Calculated properties

formula & space group & functional & remark & energy of mixing from PtIn2 and PtMg2 in the Fm-3m structure [meV/atom] \\
\hline
Pt2Mg3In & Pn-3m & WC & doubtful: it includes the strain energy of another functional's geometry & -23.42 \\